crystal & case & functional & remark & result \\
\hline
reaction MoCp(CO)2(NO)* → MoCp(CO)(NO)* + CO* on Mo(110) precovered with 1.7 (Cp) per nm² & in-plane cell area 1.75 nm² & harmonic transition-state theory on rev-vdW-DF2 & this method missed its lab check on clean surfaces' barriers; an adsorbed state may be short-lived; it may split as it lands; may be too fast, as any rise to the separated fragments isn't counted & log10(k_1/s⁻¹), forward step, T = 200 °C 7.9; log10(k_1/s⁻¹), forward step, T = 300 °C 8.8; log10(k_1/s⁻¹), forward step, T = 400 °C 9.5 \\
transfer of the CH3C(CH2)CC(CH2)CH3 ligand from adsorbed Ru(CH3C(CH2)CC(CH2)CH3) to the Ru(10-11) surface, giving Ru* and CH3C(CH2)CC(CH2)CH3* & - & harmonic transition-state theory on RPBE//rev-vdW-DF2 & only an estimate, as no saddle converged & log10(k_1/s⁻¹), forward step, T = 200 °C 7.9; log10(k_1/s⁻¹), forward step, T = 300 °C 8.9; log10(k_1/s⁻¹), forward step, T = 400 °C 9.6; log10 of the site-normalized backward rate constant in s⁻¹ at unit coverages, 300 °C 3.7 \\